Simulation summary

When SnCoCuAg in #47 ([010]–[100] shear strain: +3%) is calculated with PET-OMAD-S (machine-learned potential), the total energy per atom referenced to zero strain is 3.403 meV atom⁻¹ and the shear stress σ$_{s}$ is 2.531 GPa.
We ran DFT (r2SCAN) on Cd$_{2}$Sn$_{2}$Se$_{3}$Te in #12 (at 1.5 GPa) and found that its longest Te–neighbour distance in the first coordination sphere is 3.075 Å and its volume change is -2.527 %.
When alpha-UH₂O₄ ((100) biaxial strain, ε = +3%) is calculated with DFT-PBEsol (remark: without LO-TO splitting), the ω$_{max}$(Γ) is 3331 cm⁻¹.
When C$_{12}$H$_{12}$Cl$_{4}$N$_{2}$Ni in #2 (in the C$_{12}$H$_{12}$Cl$_{4}$N$_{2}$Pd lattice) is calculated with r²SCAN+D3(BJ), the mean distance to the closest neighbouring atom is 1.276 Å and the average of the 4 shortest interatomic distances from the Ni site is 2.199 Å.
When PtTiSr$_{2}$O$_{6}$ in #87 is calculated with DFT-PBEsol, the average volume per atom is 12.0 Å3/atom.
When Cu$_{9}$Se$_{8}$ in #225 is calculated with SevenNet-l3i5 (machine-learned potential), the Hill shear modulus is 7.21 GPa, the Hill-averaged Young's modulus is 20.78 GPa, the C11 is 62.18 GPa, the C12 is 56.14 GPa, the C44 is 12.75 GPa and the Hill-averaged Poisson ratio is 0.440.
Experimentally, Lu2O3 (cubic, Ia-3) has a formation enthalpy of -1878.2 kJ/mol (298 K). When lutetium oxide (Lu$_{2}$O$_{3}$) in #63 is calculated with MACE-MPA-0 (machine-learned potential), the heat of formation is -3.72 eV atom⁻¹.
When Au$_{2}$AgPd$_{4}$ in #15 is calculated with DFT (r2SCAN), the lattice constant a is 4.893 Å, the unit-cell parameter b is 19.90 Å, the c-axis lattice parameter is 4.892 Å, the density is 13.75 g/cm^3, the mean distance to the closest neighbouring atom is 2.803 Å and the conventional unit cell angle β is 109.9 °.
When IrCa$_{6}$O in #162 is calculated with SevenNet-l3i5 (machine-learned potential), the heat of formation is -0.72 eV atom⁻¹.
We ran DFT (r2SCAN) on HgRh$_{3}$La$_{2}$ in #166 and found that its heat of formation is -0.61 eV atom⁻¹.
When Gd$_{2}$BaSe$_{3}$ in #12 (+0.8% isotropic strain within the (100) plane) is calculated with hybrid DFT (HSE06), the density of states N(E) averaged over approximately E$_{F}$ ± 0.4 eV is 0.347 states/eV per atom, the largest local spin magnetic moment μ$_{spin}$ is 7.172 μB, the total energy per atom referenced to zero strain is 1.080 meV atom⁻¹ and the avg. in-plane stress (+ = tension) is 0.757 GPa.
We ran DFT (LDA) on TaMoTiSe$_{6}$ in #156 and found that its density of states N(E) averaged over approximately E$_{F}$ ± 0.2 eV is 0.458 states/eV per atom.
When CoRh$_{4}$Si$_{2}$ in #166 (↑↑↓) is calculated with HSE12s (remark: doubtful), the energy referenced to the solution from a parallel initial spin alignment is -37.95 meV per Co atom.
We ran DFT-PBEsol on ZnMg$_{3}$Ge$_{8}$O$_{20}$ in #6 and found that its electron band mass is 0.29 m_e.
We ran DFT-PBEsol on Pd$_{6}$MnNb in #123 and found that its K$_{0}$ is 202 GPa.
We ran DFT-PBEsol on SnMgC$_{2}$N$_{4}$ in #166 and found that its static k value is 33.3.